r²SCAN gives Y2MgNi2 in P4/mbm an interband imaginary permittivity ε″ at 0.5 eV of 92, an interband imaginary permittivity ε″ at 0.75 eV of 50, an interband imaginary permittivity ε″ at 1 eV of 44, an interband imaginary permittivity ε″ at 1.25 eV of 34, an interband imaginary permittivity ε″ at 1.5 eV of 27 and an interband imaginary permittivity ε″ at 2 eV of 17.

r²SCAN predicts that MnNb₂Rh₃ in Cmmm has an interband imaginary permittivity ε″ at 0.5 eV of 52, an interband imaginary permittivity ε″ at 0.75 eV of 44, an interband imaginary permittivity ε″ at 1 eV of 36, an interband imaginary permittivity ε″ at 1.25 eV of 34, an interband imaginary permittivity ε″ at 1.5 eV of 35 and an interband imaginary permittivity ε″ at 2 eV of 35.

r²SCAN gives Al₁₆Ir₇Ti₆ in Fm3̄m an interband imaginary permittivity ε″ at 3 eV of 9.9 and an interband imaginary permittivity ε″ at 5 eV of 7.8.

r2SCAN+rVV10 predicts that Ba4SbAs2 in I-42d has an interband imaginary permittivity ε″ at 3 eV of 6.5 and an interband imaginary permittivity ε″ at 5 eV of 8.9.

r²SCAN predicts that CaPRh in I4₁md has an interband imaginary permittivity ε″ at 3 eV of 7.6 and an interband imaginary permittivity ε″ at 5 eV of 4.4.

r²SCAN gives IrMgZn₂ in Fm3̄m an interband imaginary permittivity ε″ at 3 eV of 9.0 and an interband imaginary permittivity ε″ at 5 eV of 4.9.

r²SCAN predicts that In₂IrZn in P6₃/mmc has an interband imaginary permittivity ε″ at 3 eV of 15 and an interband imaginary permittivity ε″ at 5 eV of 16.

r²SCAN predicts that AsRu₅Sc₆ in Immm has an interband imaginary permittivity ε″ at 3 eV of 16 and an interband imaginary permittivity ε″ at 5 eV of 13.